DFT results

Compound & Space group & Theory & Result \\
\hline
Mn₁₃Y₁₀C₁₈ & I4̄3m, cubic & DFT (r2SCAN) & electron occupation of the 4d subshell per yttrium atom 2.0; electron occupation of the 3d subshell per manganese atom 5.7; centroid of the occupied Mn 3d PDOS (EF = 0) -2.88 eV; electron occupation of the 2p subshell per carbon atom 3.3; centroid of the occupied C 2p PDOS (EF = 0) -3.87 eV \\
IrTmGe & Pnma, orthorhombic & DFT (r2SCAN) & electron occupation of the 4p subshell per germanium atom 2.9; centroid of the occupied Ge 4p PDOS (EF = 0) -3.77 eV \\
C17H15NO4 & P1 & r2SCAN+rVV10 & electron occupation of the 2p subshell per carbon atom 2.8; mean energy of the filled carbon 2p states measured from the valence band edge -4.18 eV; electron occupation of the 1s subshell per hydrogen atom 0.7; mean energy of the filled hydrogen 1s states measured from the valence band edge -5.17 eV; electron occupation of the 2p subshell per oxygen atom 4.5; mean energy of the filled oxygen 2p states measured from the valence band edge -3.27 eV \\
AuPt₆Rh & C2/m, monoclinic & DFT (r2SCAN) & electron occupation of the 4d subshell per rhodium atom 8.1; centroid of the occupied Rh 4d PDOS (EF = 0) -2.76 eV; electron occupation of the 5d subshell per platinum atom 8.9; centroid of the occupied Pt 5d PDOS (EF = 0) -3.31 eV; electron occupation of the 5d subshell per gold atom 9.6; centroid of the occupied Au 5d PDOS (EF = 0) -4.54 eV \\
La6GeSe2S3 & C2/m & r2SCAN+rVV10 & electron occupation of the 5d subshell per lanthanum atom 2.0; electron occupation of the 4f subshell per lanthanum atom 0.2; centroid of the occupied La 4f PDOS (EF = 0) -2.33 eV; electron occupation of the 4s subshell per germanium atom 1.3; centroid of the occupied Ge 4s PDOS (EF = 0) -7.74 eV; electron occupation of the 4p subshell per germanium atom 2.9 \\
Rb2LiAsI6 & I4 & r2SCAN+rVV10 & electron occupation of the 4p subshell per rubidium atom 6.0; mean energy of the filled rubidium 4p states measured from the valence band edge -10.11 eV; electron occupation of the 4s subshell per arsenic atom 2.0; mean energy of the filled arsenic 4s states measured from the valence band edge -10.05 eV; electron occupation of the 4p subshell per arsenic atom 2.7; electron occupation of the 5p subshell per iodine atom 5.4 \\
Ru₅NbZr₂B₂ & P4/mbm, tetragonal & DFT (r2SCAN) & electron occupation of the 4d subshell per zirconium atom 2.8; centroid of the occupied Zr 4d PDOS (EF = 0) -2.61 eV; electron occupation of the 4d subshell per niobium atom 4.0; centroid of the occupied Nb 4d PDOS (EF = 0) -2.88 eV; electron occupation of the 4d subshell per ruthenium atom 7.2; centroid of the occupied Ru 4d PDOS (EF = 0) -2.71 eV \\
Sn₂GaMg₈ & C2/m, monoclinic & DFT (r2SCAN) & electron occupation of the 4s subshell per gallium atom 1.6; centroid of the occupied Ga 4s PDOS (EF = 0) -6.76 eV; electron occupation of the 4p subshell per gallium atom 3.9; centroid of the occupied Ga 4p PDOS (EF = 0) -2.77 eV; electron occupation of the 5s subshell per tin atom 1.8; centroid of the occupied Sn 5s PDOS (EF = 0) -8.00 eV \\
H2BOF3·H2O & P21/c & r2SCAN+rVV10 & electron occupation of the 1s subshell per hydrogen atom 0.4; mean energy of the filled hydrogen 1s states measured from the valence band edge -6.00 eV; electron occupation of the 2p subshell per boron atom 0.8; mean energy of the filled boron 2p states measured from the valence band edge -4.64 eV; electron occupation of the 2p subshell per oxygen atom 4.9; mean energy of the filled oxygen 2p states measured from the valence band edge -3.19 eV \\
AlIrFeMn & F4̄3m, cubic & DFT (r2SCAN) & electron occupation of the 3p subshell per aluminum atom 2.6; centroid of the occupied Al 3p PDOS (EF = 0) -4.05 eV \\
YbCdSn & P-62m & DFT (r2SCAN) & electron occupation of the 5d subshell per ytterbium atom 1.9; centroid of the occupied Yb 5d PDOS (EF = 0) -3.59 eV; electron occupation of the 4f subshell per ytterbium atom 13.8; centroid of the occupied Yb 4f PDOS (EF = 0) -0.40 eV; electron occupation of the 4d subshell per cadmium atom 9.9; centroid of the occupied Cd 4d PDOS (EF = 0) -9.75 eV \\
Pd₂Co₃AgSe₈ & R3m, rhombohedral & DFT (r2SCAN) & electron occupation of the 4d subshell per silver atom 9.7; centroid of the occupied Ag 4d PDOS (EF = 0) -4.52 eV; electron occupation of the 3d subshell per cobalt atom 7.7; centroid of the occupied Co 3d PDOS (EF = 0) -1.79 eV; electron occupation of the 4d subshell per palladium atom 9.0; centroid of the occupied Pd 4d PDOS (EF = 0) -3.18 eV \\
ZnMn₂C & R3m, rhombohedral & DFT (r2SCAN) & electron occupation of the 3d subshell per manganese atom 5.7; centroid of the occupied Mn 3d PDOS (EF = 0) -2.75 eV; electron occupation of the 3d subshell per zinc atom 10; centroid of the occupied Zn 3d PDOS (EF = 0) -7.26 eV; electron occupation of the 2p subshell per carbon atom 3.4; centroid of the occupied C 2p PDOS (EF = 0) -5.25 eV \\
CaBaNa₂Cl₆ & R3, rhombohedral & r2SCAN+rVV10 & electron occupation of the 5p subshell per barium atom 6.0; mean energy of the filled barium 5p states measured from the valence band edge -10.27 eV; electron occupation of the 3p subshell per chlorine atom 5.8; mean energy of the filled chlorine 3p states measured from the valence band edge -0.83 eV \\
Zn₆Pt₅Ir & P2/m, monoclinic & DFT (r2SCAN) & electron occupation of the 5d subshell per iridium atom 8.5; centroid of the occupied Ir 5d PDOS (EF = 0) -2.24 eV; electron occupation of the 5d subshell per platinum atom 9.3; centroid of the occupied Pt 5d PDOS (EF = 0) -3.31 eV; electron occupation of the 3d subshell per zinc atom 10; centroid of the occupied Zn 3d PDOS (EF = 0) -7.26 eV \\
La3Pt4As2 & C2/m & DFT (r2SCAN) & electron occupation of the 5d subshell per lanthanum atom 1.9; centroid of the occupied La 5d PDOS (EF = 0) -3.00 eV; electron occupation of the 4f subshell per lanthanum atom 0.2; centroid of the occupied La 4f PDOS (EF = 0) -2.09 eV; electron occupation of the 5d subshell per platinum atom 9.0; centroid of the occupied Pt 5d PDOS (EF = 0) -3.29 eV \\
BaNiAu11 & C2/m & DFT (r2SCAN) & electron occupation of the 5p subshell per barium atom 6.0; centroid of the occupied Ba 5p PDOS (EF = 0) -13.34 eV; electron occupation of the 3d subshell per nickel atom 8.9; centroid of the occupied Ni 3d PDOS (EF = 0) -1.22 eV; electron occupation of the 5d subshell per gold atom 9.8; centroid of the occupied Au 5d PDOS (EF = 0) -4.23 eV \\
TaTe₂Br₆ & P1̄, triclinic & r2SCAN+rVV10 & electron occupation of the 5d subshell per tantalum atom 3.4; electron occupation of the 5s subshell per tellurium atom 1.9; mean energy of the filled tellurium 5s states measured from the valence band edge -10.71 eV; electron occupation of the 5p subshell per tellurium atom 3.7; mean energy of the filled tellurium 5p states measured from the valence band edge -2.47 eV; electron occupation of the 4p subshell per bromine atom 5.3 \\
AgY₄TeSe₂ & P2/m, monoclinic & r2SCAN+rVV10 & electron occupation of the 5p subshell per tellurium atom 4.5; centroid of the occupied Te 5p PDOS (EF = 0) -4.31 eV; electron occupation of the 4p subshell per selenium atom 4.6; centroid of the occupied Se 4p PDOS (EF = 0) -4.97 eV \\
In₃Au₂Mg₃ & P6̄2m, hexagonal & DFT (r2SCAN) & electron occupation of the 5d subshell per gold atom 9.7; centroid of the occupied Au 5d PDOS (EF = 0) -5.23 eV; electron occupation of the 5s subshell per indium atom 1.4; centroid of the occupied In 5s PDOS (EF = 0) -5.49 eV; electron occupation of the 5p subshell per indium atom 2.6; centroid of the occupied In 5p PDOS (EF = 0) -3.24 eV \\
NiW & P2₁/m, monoclinic & DFT (r2SCAN) & electron occupation of the 5d subshell per tungsten atom 5.1; centroid of the occupied W 5d PDOS (EF = 0) -2.96 eV; electron occupation of the 3d subshell per nickel atom 8.8; centroid of the occupied Ni 3d PDOS (EF = 0) -2.29 eV \\
Pd5AuZn4 & P4/mmm & DFT (r2SCAN) & electron occupation of the 4d subshell per palladium atom 9.6; centroid of the occupied Pd 4d PDOS (EF = 0) -3.14 eV; electron occupation of the 5d subshell per gold atom 9.8; centroid of the occupied Au 5d PDOS (EF = 0) -4.01 eV; electron occupation of the 3d subshell per zinc atom 10; centroid of the occupied Zn 3d PDOS (EF = 0) -7.45 eV \\
YPt2AlSi & P4/nmm & DFT (r2SCAN) & electron occupation of the 3p subshell per silicon atom 2.9; centroid of the occupied Si 3p PDOS (EF = 0) -4.34 eV \\
In₂Co₂₁B₆ & Fm3̄m, cubic & DFT (r2SCAN) & electron occupation of the 3d subshell per cobalt atom 7.8; centroid of the occupied Co 3d PDOS (EF = 0) -2.52 eV; electron occupation of the 5s subshell per indium atom 1.2; centroid of the occupied In 5s PDOS (EF = 0) -7.08 eV; electron occupation of the 5p subshell per indium atom 2.6; centroid of the occupied In 5p PDOS (EF = 0) -3.92 eV \\
Fe₄TiSc & F4̄3m, cubic & DFT (r2SCAN) & electron occupation of the 3d subshell per scandium atom 2.0; centroid of the occupied Sc 3d PDOS (EF = 0) -1.98 eV; electron occupation of the 3d subshell per titanium atom 2.9; centroid of the occupied Ti 3d PDOS (EF = 0) -1.81 eV; electron occupation of the 3d subshell per iron atom 6.8; centroid of the occupied Fe 3d PDOS (EF = 0) -2.50 eV \\
C₁₂H₁₂NaO₁₂Yb & C222₁, orthorhombic & r2SCAN+rVV10 & electron occupation of the 5d subshell per ytterbium atom 1.2; mean energy of the filled ytterbium 5d states measured from the valence band edge -4.31 eV; electron occupation of the 4f subshell per ytterbium atom 13; mean energy of the filled ytterbium 4f states measured from the valence band edge -1.63 eV; electron occupation of the 1s subshell per hydrogen atom 0.5; mean energy of the filled hydrogen 1s states measured from the valence band edge -5.89 eV \\
CuSc₂Se & Cmcm, orthorhombic & DFT (r2SCAN) & electron occupation of the 3d subshell per scandium atom 1.9; centroid of the occupied Sc 3d PDOS (EF = 0) -2.21 eV; electron occupation of the 3d subshell per copper atom 9.7; centroid of the occupied Cu 3d PDOS (EF = 0) -3.33 eV; electron occupation of the 4p subshell per selenium atom 4.8; centroid of the occupied Se 4p PDOS (EF = 0) -4.85 eV \\
NaPb2InI6 & R3 & r2SCAN+rVV10 & electron occupation of the 5p subshell per iodine atom 5.3; mean energy of the filled iodine 5p states measured from the valence band edge -2.14 eV \\
Sc2ZrAu6 & C2/m & DFT (r2SCAN) & electron occupation of the 3d subshell per scandium atom 1.9; centroid of the occupied Sc 3d PDOS (EF = 0) -2.60 eV; electron occupation of the 4d subshell per zirconium atom 3.1; centroid of the occupied Zr 4d PDOS (EF = 0) -3.09 eV; electron occupation of the 5d subshell per gold atom 9.6; centroid of the occupied Au 5d PDOS (EF = 0) -5.10 eV \\
ReSrH₉ & P6₃/mmc, hexagonal & DFT (r2SCAN) & electron occupation of the 5d subshell per rhenium atom 6.1; mean energy of the filled rhenium 5d states measured from the valence band edge -2.05 eV; electron occupation of the 1s subshell per hydrogen atom 1.2; mean energy of the filled hydrogen 1s states measured from the valence band edge -2.16 eV \\
TiTaRhIr & I-4m2 & DFT (r2SCAN) & electron occupation of the 3d subshell per titanium atom 2.8; centroid of the occupied Ti 3d PDOS (EF = 0) -2.33 eV; electron occupation of the 5d subshell per tantalum atom 3.9; centroid of the occupied Ta 5d PDOS (EF = 0) -3.08 eV; electron occupation of the 4d subshell per rhodium atom 8.3; centroid of the occupied Rh 4d PDOS (EF = 0) -3.24 eV \\
Ti₃SiCN & P3̄m1, trigonal & DFT (r2SCAN) & electron occupation of the 2p subshell per nitrogen atom 4.2; centroid of the occupied N 2p PDOS (EF = 0) -5.51 eV \\